r²SCAN gives monoclinic Y4PdSeS2 [P2/m, monoclinic] a plasma frequency of 3.02 eV, a root mean square (RMS) electron velocity on the Fermi surface of 4.13 ×10⁵ m/s, a product of electrical resistivity ρ and carrier mean free path λ of 23.7 ×10⁻¹⁶ Ω m², an ω_p,min of 2.76 eV, a Drude plasma energy (maximum over directions) of 3.47 eV and a ρ_0λ along the best axis of 19.0 ×10⁻¹⁶ Ω m². r2SCAN+U predicts that Rb4PuF10 [C2/m] has a per-atom electron population of the occupied Rb(4p) states of 6.0, a band center ε_4p − E_VBM of occupied Rb states of -6.86 eV, a per-atom electron population of the occupied Pu(6d) states of 1.2, a band center ε_6d − E_VBM of occupied Pu states of -2.61 eV, a per-atom electron population of the occupied Pu(5f) states of 4.4 and a band center ε_5f − E_VBM of occupied Pu states of -1.10 eV. r²SCAN predicts that monoclinic Sc2Zn2Ge3 [C2/m, monoclinic] has a theoretical E_g of 0.00 eV. r²SCAN gives tetragonal ZrNi9Sb2 [P4/mmm, tetragonal] a width of the photon-energy range with hyperbolic dispersion of 0.00 eV and an average imaginary part of the interband relative permittivity (800–2500 nm) of 46. r²SCAN gives rhombohedral Bi6WO12 [R-3, rhombohedral] a d_NN(W–O) of 1.93 Å and a d_NN(Bi–O) of 2.16 Å. r2SCAN+rVV10 gives orthorhombic La3MnS6 [Cmc21, orthorhombic] a worst-axis ρ_0λ of 580 ×10⁻¹⁶ Ω m² and a degree of spin polarization of the current of 100 %. r²SCAN gives tetragonal Sc4In [I4/mmm, tetragonal] an unscreened Drude plasma energy of 2.52 eV, a lowest bare plasma energy over all polarisations of 1.05 eV, an energy of the lowest-lying plasmon of 12.85 eV, a solar absorptance α_s (opaque) of 47 %, a daylight transmittance of a 10 nm film of 32 % and a width of the photon-energy range with hyperbolic dispersion of 0.00 eV. r2SCAN+rVV10 predicts that Ag2MgGaTe4 [I-4] has a theoretical E_g of 0.00 eV. HSE gives cubic CrFe4Pd [F-43m, cubic] a theoretical E_g of 0.00 eV. r2SCAN+rVV10 predicts that monoclinic Sr3Ag2Bi4 [C2/m, monoclinic] has an absorptive part of the interband relative permittivity at 3 eV of 14 and an absorptive part of the interband relative permittivity at 5 eV of 6.4. r2SCAN+SOC predicts that 2H-molybdenum diselenide has a valence-band spin-splitting energy of 0.00 meV, a valence-band spin-splitting coefficient α of 0.00 eV Å, a spin splitting Δ_CB of 0.00 meV and a spin-splitting parameter α of the conduction band of 0.00 eV Å. r2SCAN+rVV10 gives orthorhombic indium oxyfluoride [Pmmn, orthorhombic] a mean Bader charge on indium atoms of 2.05 e, a mean Bader charge on oxygen atoms of -1.29 e and a mean Bader charge on fluorine atoms of -0.77 e. r²SCAN predicts that tetragonal LaCu2Ge2 [I4/mmm, tetragonal] has a worst-axis ρ_0λ of 17.0 ×10⁻¹⁶ Ω m². r2SCAN+U+rVV10 predicts that CsK2MnCl5 [I4/mcm] has an in-plane (ab) electron effective mass of 34 m₀. r²SCAN predicts that tetragonal HfNi9Zn2 [P4/mmm, tetragonal] has a worst-axis ρ_0λ of 33.9 ×10⁻¹⁶ Ω m² and a degree of spin polarization of the current of 9 %. r²SCAN gives orthorhombic PbVOF5 [Pbcm, orthorhombic] a d_NN(V–O) of 1.57 Å, a d_NN(V–F) of 1.84 Å and a d_NN(Pb–F) of 2.46 Å. r²SCAN gives orthorhombic Cu3Ag [Pmmn, orthorhombic] a formation energy per atom of 0.09 eV/atom. r²SCAN predicts that tetragonal Ta5W4Au [P4/mmm, tetragonal] has a theoretical energy gap including spin-orbit interaction of 0.00 eV. r2SCAN+rVV10 gives hexagonal Ca6PdBi2 [P-62m, hexagonal] a Fermi-level DOS including spin-orbit effects of 0.48 per eV per atom. r2SCAN+rVV10 gives monoclinic TaRh2Te6 [C2/m, monoclinic] a real relative permittivity (n² − k²) at 633 nm of 3.7 and an imaginary permittivity ε″ at 633 nm of 17. r2SCAN+SOC predicts that orthorhombic cesium periodate [Pnma, orthorhombic] has a band gap E_g including spin-orbit coupling (r2SCAN) of 3.36 eV. r²SCAN gives monoclinic yttrium dititanate [P21, monoclinic] a conduction-band effective mass of 3.80 m₀. r²SCAN predicts that monoclinic Zr5NbN6 [C2/m, monoclinic] has a d_NN(Zr–N) of 2.26 Å and a d_NN(Nb–N) of 2.30 Å. r2SCAN+U predicts that monoclinic BaCo(SeO3)2 [C2/c, monoclinic] has an average volume of barium atoms by Bader partitioning of 25.1 Å³, an average volume of cobalt atoms by Bader partitioning of 11.3 Å³, an average volume of selenium atoms by Bader partitioning of 15.4 Å³ and an average volume of oxygen atoms by Bader partitioning of 16.2 Å³.